Simulation summary

| Compound | Space group | Functional | Mean electron mass [m_e] |
|---|---|---|---|
| Sn3N4 | I-43d | r²SCAN+rVV10 | 0.10 |
| monoclinic Bi4PO4Br | C2/m, No. 12 | DFT (PBE) | 0.18 |